zincblende gallium phosphide (F-43m), Ga_P defect, charge +1, spin 3/2, about Td symmetry, nucleus: P with 4 Ga at 2.36 Å, 6.68 Å from the atom with the most spin, mean of 12 alike / DD-PBE0 on HSE06 geometries (remark: the ground state is unsure) / net spin on the atom (in its Voronoi cell) 0.002 electrons
transgranular (lattice) diffusion of N in fcc Ir / DFT-r2SCAN (remark: this method missed its lab check) / activation energy including any defect formation 2.26 eV
clean diamond(100) in the symmetric-dimer (2×1) structure, surface C atom (bonded to 3 C, and to O of the adsorbate; 0.1 Å above the adsorbate-free surface's top heavy atom) beside reacted acetylacetone (enol) (split into C5H7O2 (on C) and H (on C)), adsorbed at a surface density of 0.99 × 10¹⁴ per cm² / r2SCAN on r2SCAN+rVV10 geometries (remark: other products may be lower) / Bader charge of C (ground state) 0.55 e / Bader charge of C (with the core hole, counting its charge) -0.43 e
m-zirconia, H_i–Si_Zr, charge 0, spin 1/2, about C1 symmetry, nucleus: O with 1 H at 1.00 Å and 3 Zr at 2.17 to 2.26 Å, 2.92 Å from the atom with the most spin / r2SCAN on HSE06 geometries (remark: this charge is never the stable one) / quadrupole coupling eQVzz/h of ¹⁷O -5.63 MHz / net spin on the atom (in its Voronoi cell) 0.082 electrons
clean TiN(100), reaction SiH2I2 → SiH2I* + I* (dissociative adsorption), 1.16 nm² surface cell / RPBE//r2SCAN+rVV10 (remark: r2SCAN+rVV10 missed its lab check on barriers; a barrierless path may exist; its electronic state is in doubt) / activation barrier (from the adsorbed state) 0.19 eV / transition-state energy (relative to the separated reactants) -0.91 eV / reverse barrier 0.05 eV
cubic yttrium oxide (Ia-3), Cu_Y defect, charge -1, spin 1/2, on the Y site with 6 O at a mean 2.28 Å, about C1 symmetry, nucleus: Y with 6 O at 2.24 to 2.32 Å, 3.29 Å from the atom with the most spin / PBEsol on HSE06 geometries / net spin on the atom (in its Voronoi cell) -0.001 electrons
RuSi (ruthenium monosilicide) (Pm-3m), Pd diffusing by the vacancy mechanism, on the Ru sublattice, in a pair with one Ru vacancy / DFT-r2SCAN / Bader charge of Pd (at the transition state) -0.71 e / magnetic moment of Pd (at the transition state) 0 μB / relaxation volume (at the transition state) 5.4 Å³ / shortest Pd-Si distance (at the transition state) 2.52 Å / shortest Pd-Ru distance (at the transition state) 2.85 Å
H interstitial near the interface between Al2O3 and As-terminated GaAs(001), depth 1.0 Å in GaAs from interface 2, bottom GaAs(001) face (As-terminated) in contact with Al2O3, As coordination 1 at charge +1 and 1 at charge -1 / DFT-HSE06 (remark: one site in one model; this method missed its lab check) / transition level above valence band of GaAs (+1/-1) 1.00 eV / transition level below conduction band of GaAs (+1/-1) 0.25 eV / transition level above valence band of amorphous Al2O3 (+1/-1) 4.65 eV / transition level below conduction band of amorphous Al2O3 (+1/-1) 0.79 eV
gaseous GeH2(AsH3), name: (arsine)dihydridogermanium / G0W0@ωB97X-D3(BJ)//ωB97X-D3(BJ) / binding energy of occupied level 1 (counted from the highest, with levels of like energy grouped) 8.3 eV / binding energy of occupied level 2 (counted from the highest, with levels of like energy grouped) 10.8 eV / binding energy of occupied level 3 (counted from the highest, with levels of like energy grouped) 11.1 eV / binding energy of occupied level 4 (counted from the highest, with levels of like energy grouped) 14.3 eV / binding energy of occupied level 5 (counted from the highest, with levels of like energy grouped) 16.7 eV
CH3NHCH2 adsorbed on Co/Si-terminated CoSi2(110) / rev-vdW-DF2 / net Bader charge on the adsorbate -0.68 e / work function change on adsorption (one adsorbate per 1.21 nm²) -0.82 eV / highest harmonic wavenumber of the adsorbate 3170 cm-1
TiSi2 (titanium disilicide) (Cmcm), Cr_Ti defect / optB86b-vdW on r2SCAN geometries (remark: not checked against measurements) / solution energy (against bulk Cr and bulk Ti) 2.04 eV
ScF3(100) (6-fold coordinated site), ligand transfer F* + AlCl(CH3)2 → CH3* + AlFCl(CH3), which hands CH3 to a top Sc atom (originally bonded to 6 F), 1.62 nm² surface cell / HSE06-D3(BJ)//r2SCAN+rVV10 (remark: r2SCAN+rVV10 missed its lab check on barriers; a higher saddle may lie on the way; a more strongly bound state lies off this path) / overall barrier (largest rise from any state to a later one, desorption included) 2.90 eV
amorphous oxide with a metal composition of In:Ga:Zn = 4:1:1, Ga atom (bonded to 4 O; 3.34 Å from the defect) at interstitial H (charge -1; as H on metal; nearest metals Ga at 1.6 Å, In at 2.8 Å, In at 3.1 Å, In at 3.3 Å and Ga at 3.3 Å) / LAK on r2SCAN geometries (remark: such values missed their lab check; a learned potential made the glass; usually not the lowest form at this charge) / quadrupole coupling C_Q of ⁷¹Ga -25.9 MHz
wurtzite zinc oxide (P6_3mc), Pd_Zn defect, charge -1, spin 1/2, about Cs symmetry, nucleus: Zn with 4 O at 1.95 to 1.98 Å, 2.96 Å from the atom with the most spin, mean of 2 alike / DD-PBE0 on HSE06 geometries / quadrupole coupling eQVzz/h of ⁶⁷Zn -7.09 MHz / net spin on the atom (in its Voronoi cell) 0.009 electrons
aqueous reaction of water with the In2O3 model cluster In(OH)2(H2O)-OIn(OH)2(H2O) that breaks the In–O bond, neat H₂O, hydrolytic route, 3 added explicit H₂O / r2SCAN-D4/SMD//B3LYP-D4 (remark: this method missed its lab check; includes the metal's uptake of water; the metal may hold too few waters; forms with a further bridge, which can be much lower, were left out) / Gibbs energy of the reactant complex relative to the separated reactants (25 °C) -62.6 kJ/mol / Gibbs energy of the transition state relative to the separated reactants (In-O breaks, 25 °C) -34.3 kJ/mol / Gibbs energy of the product complex relative to the separated reactants (25 °C) -39.7 kJ/mol
Sb_4/Ge(100)-p(2×2), clean, asymmetric dimers, most stable structure located, not reacted with the substrate / rev-vdW-DF2 (remark: the same calculation in r2SCAN+rVV10 missed its lab check; may include a change of the surface itself; the intact adatom is only metastable) / binding energy per atom against isolated adatoms (positive if bound) 0.42 eV / energy to detach one atom as an isolated adatom 0.98 eV
amorphous Ga-Zn-O with Ga:Zn = 1:2, O atom (bonded to 1 Ga and 3 Zn; 3.48 Å from the defect) at an O vacancy holding two H (charge +2; as one H on metal and a hydroxyl; the missing O was bonded to 1 Ga and 3 Zn; nearest metals Zn at 1.7 Å, Zn at 2.0 Å, Zn at 2.9 Å, Ga at 3.0 Å and Zn at 3.1 Å) / DFT-r2SCAN (remark: such values missed their lab check; a learned potential made the glass; includes a lasting rearrangement of the glass) / quadrupole coupling C_Q of ¹⁷O -2.94 MHz / field-gradient asymmetry η 0.49
amorphous In-Zn-O with In:Zn = 1:1, O atom (neighbours Zn at 2.03 Å (which has 4 O), In at 2.12 Å (6 O), In at 2.12 Å (5 O), In at 2.54 Å (5 O)), quenched sample no. 5, free of defects, convolved with a 1 eV broadening function, energies calibrated on the observed peak of ZnO / LAK with a full core hole on r2SCAN geometries (remark: such values missed their lab check; a learned potential made the glass) / onset of the O K-edge absorption (where the cross-section reaches 0.25 Mb) 531.29 eV / centroid of the O K-edge absorption (over 528 to 548 eV) 538.43 eV / peak energy of the O K-edge absorption (1st of 3 peaks) 533.5 eV / peak energy of the O K-edge absorption (2nd of 3 peaks) 537.6 eV / peak energy of the O K-edge absorption (3rd of 3 peaks) 542.2 eV
reactant complex of the gas-phase abstraction Ir(EtCp)(CO)2 + CH3 → Ir(cyclo[C(CH2CH2)CHCHCHCH])(CO)2 + CH4, doublet state / ωB97X-D3(BJ) / C-H distance (bond that the reaction breaks) 1.10 Å / C-H Mayer bond order (bond that the reaction breaks) 0.96 / C-H distance (bond that the reaction forms) 3.20 Å / C-H Mayer bond order (bond that the reaction forms) 0.00
an O vacancy with added 2 H near the interface of SiO2 on the polar faces of GaN, 0.7 Å into the amorphous SiO2 from interface 1, the Ga face, (0001), of GaN against SiO2 / DFT-HSE06 (remark: one site in one model; a metastable level; this method missed its lab check) / transition level above valence band of GaN (+2/+1) 2.46 eV / transition level above valence band of GaN (+1/0) 1.29 eV
Ru (P63/mmc), adsorbed atomic I on the (0001) surface, unreconstructed, with the B step (close-packed, with a triangular microfacet), on the vicinal (01-19) surface with terraces 10.5 Å wide on average, between A and B steps in turn, one I per 8.1 Å of step, with I in the terrace's middle, in an hcp hollow, bonded to 3 Ru of the terrace / DFT-PBEsol (remark: not checked against measurements) / energy relative to its best terrace site 0.06 eV
amorphous oxide with a metal composition of In:Ga:Zn = 1:1:4, O atom (neighbours Zn at 1.88 Å (which has 3 O), Zn at 1.99 Å (4 O), In at 2.22 Å (5 O), In at 2.39 Å (6 O); 2.98 Å from the defect) at an O vacancy (charge +2; the missing O was bonded to 1 Ga and 2 Zn; nearest metals Zn at 2.1 Å, Zn at 2.3 Å, Ga at 2.9 Å, Zn at 3.1 Å and Zn at 3.2 Å) / r2SCAN with half a core hole (remark: such values missed their lab check; a learned potential made the glass) / shift of the onset of the O K-edge absorption (relative to the same atom without the defect) 0.08 eV / shift of the centroid of the O K-edge absorption (relative to the same atom without the defect) 0.08 eV
OH-terminated α-cristobalite SiO2(101) with 4.9 OH nm⁻² as single silanols, reaction O-Si(SiCl3)Cl2* + H2O2 → O-Si(SiCl3)Cl(OOH)* + HCl (co-reactant's ligand exchange; following O-H* + Si2Cl6 → O-Si(SiCl3)Cl2* + HCl; the grafted Si is bonded to one O of the surface; SiCl3 = trichlorosilyl), 1.63 nm² supercell / transition-state theory on rev-vdW-DF2//r2SCAN+rVV10 (remark: r2SCAN+rVV10 missed its lab check on barriers) / log10 of the rate of crossing the barrier in s⁻¹ (from the gas at 1 Torr, per free site, 100 °C) -2.1 / log10 of the rate of crossing the barrier in s⁻¹ (from the gas at 1 Torr, per free site, 200 °C) -1.6 / log10 of the rate of crossing the barrier in s⁻¹ (from the gas at 1 Torr, per free site, 300 °C) -1.2 / log10 of the rate of crossing the barrier in s⁻¹ (from the gas at 1 Torr, per free site, 400 °C) -0.9 / log10 of the rate constant of crossing the barrier in s⁻¹ (from the adsorbed state, 100 °C) 1.7 / log10 of the rate constant of crossing the barrier in s⁻¹ (from the adsorbed state, 200 °C) 3.8
bare NiAl(110), ordered monolayer of the phosphonic acid C6H7O3P (R-PO(OH)2 → RPO3H* + ½ H2, R = phenyl) / r2SCAN+rVV10 on rev-vdW-DF2 geometries (remark: not checked against measurements; a small difference, which magnifies errors) / reaction energy per added molecule (on going from 3.46 to 4.33 per nm², negative if favourable) -2.7 eV